Simulation summary

With transition-state theory on ωB97M-V//r2SCAN+rVV10, we obtain for the reaction SiH4 → SiH3* + H* (opening one of the surface's Si-O bonds) on dried amorphous SiO2, with strained, exposed Si and 1.4 free OH per nm² (1.45 nm² cell, gas at 10 Pa) (remark: r2SCAN+rVV10 missed its lab check on sticking probabilities; one patch of a glass that a learned potential made; the product can fall back, so it assumes a further step that takes 1 s; the slab has a lower form) a log10 of the net rate per site in s⁻¹, ignoring competing reactions (150 °C) of -1.0, a log10 of the net rate per site in s⁻¹, ignoring competing reactions (250 °C) of -0.6, a log10 of the net rate per site in s⁻¹, ignoring competing reactions (350 °C) of -0.6 and a log10 of the net rate per site in s⁻¹, ignoring competing reactions (450 °C) of -1.9.
With a collision-limit estimate on CCSD(T)//PBE0-D3(BJ), we obtain for the gas-phase reaction MoCl3(OiPr)2 → MoCl2(OiPr)2 + Cl (remark: not checked against measurements) a log10 of an upper bound on the high-pressure rate constant in s⁻¹ (200 °C) of -12.5, a log10 of an upper bound on the high-pressure rate constant in s⁻¹ (300 °C) of -7.3 and a log10 of an upper bound on the high-pressure rate constant in s⁻¹ (400 °C) of -3.7.
With DFT-r2SCAN, we obtain for an O atom (bonded to 2 In, 1 Ga and 1 Zn; 3.96 Å from the defect) at interstitial H (charge +1; as a hydroxyl; nearest metals Ga at 2.5 Å, Ga at 2.6 Å, In at 2.6 Å, In at 2.7 Å and In at 2.7 Å) in a-InGaZnO₄ cooled at a rate of 3 × 10¹² K/s (remark: not checked against measurements; a learned potential made the glass; without the cell's charged background, about 0.2 eV higher per unit of positive charge; with the core hole its sign may differ) an initial-state O 1s binding-energy shift (relative to its element's mean in the defect-free film) of -0.10 eV and an initial-state O 1s binding-energy shift (relative to the same atom without the defect) of 0.07 eV.
Calculations on the gas-phase reaction Ga(OtBu) → Ga + OtBu with a collision-limit estimate on CCSD(T)//PBE0-D3(BJ) (remark: not checked against measurements) yield a log10 of an upper bound on the high-pressure rate constant in s⁻¹ (200 °C) of -29.1, a log10 of an upper bound on the high-pressure rate constant in s⁻¹ (300 °C) of -21.2 and a log10 of an upper bound on the high-pressure rate constant in s⁻¹ (400 °C) of -15.6.
With PBEsol ΔSCF on r2SCAN geometries, we obtain for an Al(Sc) center in cubic Sc₂O₃ in Ia3̄ (charge 0, on the Sc site with 6 O at 2.12 Å, atom: Sc with 6 O at 2.11 to 2.13 Å, 4.9 Å from the defect) (remark: such values missed their lab check, which had only other elements) a core-level Sc 2p binding-energy shift (relative to the same site in the perfect crystal) of 0.03 eV and a core-level Sc 2p binding-energy shift (relative to the mean over Sc's sites in the perfect crystal) of 0.09 eV.
Calculations on the vacancy-mediated Al self-diffusion jump in CuAl₂ in I4/mcm (d = 3.07 Å, Δ(x, y, z) = (-0.32, 0, -0.5) in fractional coordinates) with RPBE (remark: not checked against measurements) yield an energy barrier of 0.95 eV.
Calculations on the gas-phase reaction Zn(OtBu)2 + H2O → Zn(OH)(OtBu) + tBuOH with transition-state theory on PBE0-D3(BJ) (remark: not checked against measurements; the saddle lies below the separated products; the reactants first form a complex; the barrier from the reactants' complex may be much higher) yield a log10 of the rate per molecule in s⁻¹ under 100 Pa of the co-reactant (200 °C) of 4.7, a log10 of the rate per molecule in s⁻¹ under 100 Pa of the co-reactant (300 °C) of 4.2 and a log10 of the rate per molecule in s⁻¹ under 100 Pa of the co-reactant (400 °C) of 3.8.
With DFT-r2SCAN, we obtain for the ISF lying in the (111) plane of Pd in Fm3̄m (2% biaxial compressive strain in the plane) (remark: rough) an expansion normal to the fault of 0.04 Å.
Calculations on antipolar o-Hf₀.₅Zr₀.₅O₂ (Pbca) with 6.25% Gd cation substitution compensated by 1.56% vacancies on the O sublattice (on a (111) polar-phase template at -1% epitaxial strain, in its own energetically favored orientation, one Hf₁₅Zr₁₅Gd₂O₆₃ quasirandom configuration) with r2SCAN+rVV10 (remark: not checked against measurements) yield an energy relative to the polar Pca21 film of -12.5 meV per formula unit.
Calculations on Ru(CH₃CH(CH₂)CH₃)Cl₃* → Ru(CH₃C(CH₂)CH₃)Cl₃* + H* on the Al-terminated RuAl(100) surface with r2SCAN+rVV10//rev-vdW-DF2 (remark: this method puts whole depositions too far uphill) yield a reaction energy (each species adsorbed separately) of 0.29 eV.
With PBEsol on r2SCAN+rVV10 geometries, we obtain for perovskite SrTiO₃:Al,F (1 Al_Ti + 1 F_O per 8 f.u.) (most favorable arrangement found, cell and ions relaxed, space group P1, referred to pseudo-cubic axes a ≤ b ≤ c) (remark: this method missed its lab check; its symmetry isn't settled) an optical permittivity along a of 5.82, an optical permittivity along b of 5.82 and an optical permittivity along c of 5.63.
Calculations on an adlayer of MoCp on Mo(321) (cell cross-section 1.67 nm^2) with rev-vdW-DF2 (remark: not checked against measurements; a forced packing, past saturation) yield a mean formation energy per adsorbate (4.8 per nm², against Mo(s), CH4(g) and H2(g)) of 4.93 eV.
Calculations on e + In(OH) → In+ + OH- + e (ion-pair production, gas phase) with ωB97M-V//ωB97X-D3(BJ) (remark: not checked against measurements) yield a thermochemical threshold energy at 0 K of 8.05 eV.
Calculations on SiH₄ on an unpassivated Ge(100) wafer surface, p(2×2) with buckled dimers (molecularly adsorbed at 0.78 per nm²) with RPA+rSE@PBEsol//r2SCAN+rVV10 (remark: not checked against measurements) yield an adsorption energy (negative if bound) of -0.30 eV.
With harmonic transition-state theory on optB88-vdW//rev-vdW-DF2, we obtain for the reaction Rh(C2H4)2(acac)* + H* → Rh(C2H4)2* + Hacac* on Rh(111) (Hacac: acetylacetone (enol), acac: acetylacetonate) (remark: the same calculation in rev-vdW-DF2 missed its lab check on barriers; only an estimate, as no saddle converged) a log10 of the forward rate constant in s⁻¹ (200 °C, per site at unit coverages) of 5.4, a log10 of the forward rate constant in s⁻¹ (300 °C, per site at unit coverages) of 7.1, a log10 of the forward rate constant in s⁻¹ (400 °C, per site at unit coverages) of 8.3 and a log10 of the backward rate constant in s⁻¹ (300 °C, per site at unit coverages) of 8.0.
Calculations on a stack of orthorhombic Hf0.5Zr0.5O2(100) on amorphous Al2O3 (heterointerface 2) with DFT-HSE06 (remark: one small model of the interface; this method missed its lab check) yield a valence band offset (VBM of orthorhombic Hf0.5Zr0.5O2 less that of amorphous Al2O3) of -0.47 eV and a conduction band offset (CBM of amorphous Al2O3 less that of orthorhombic Hf0.5Zr0.5O2) of 0.35 eV.